Computed values

crystal & system & theory & remark & result \\
\hline
model SiOCH: methylated a-SiO2, 2.8 Si-CH3 nm⁻², 1.4 OH nm⁻² & reaction O-H* + AlHMe2 → O-AlMe2* + H2 (AlHMe2 = hydridodimethylaluminium), supercell area of 1.45 nm² & HSE06-D3(BJ)//r2SCAN+rVV10 & r2SCAN+rVV10 missed its lab check on barriers; one patch of a glass that a learned potential made; the slab may have a lower form & energy barrier with respect to the adsorbed state 0.40 eV; transition-state energy relative to the separated reactants -0.76 eV \\
Si(111):H (one H per top-layer Si) & reaction Si-H* + AlMe2(OiPr) → Si-AlMe(OiPr)* + CH4 (ligand exchange on a hydrogen-ended surface), simulation cell of area 1.15 nm² & RPBE//r2SCAN+rVV10 & not checked against measurements & ΔE‡ relative to the adsorbed reactants 1.23 eV; transition-state energy relative to the separated reactants 1.62 eV; activation barrier for the reverse reaction, starting from the adsorbed products 1.68 eV; overall ΔE‡ including the desorption step (greatest rise from any state to any that follows it) 1.62 eV \\